Within EV93, Ba<sub>6</sub>RuOsN<sub>6</sub>O (R3, rhombohedral) (remark: doubtful: the run may have ended in a false, metastable or unconverged electronic or spin state) is found to have a mean density of states in a window of roughly ±0.4 eV centred on E<sub>F</sub> of 0.603 states/eV per atom, an electron spin polarization in an energy window around E<sub>F</sub> of 0.10 % and a largest on-site spin moment of 0.025 Bohr magnetons.
LaRu4B4 (P42/n) was studied in hybrid DFT (HSE06), where its mean density of states in a window of roughly ±0.4 eV centred on E<sub>F</sub> equals 0.390 states/eV per atom.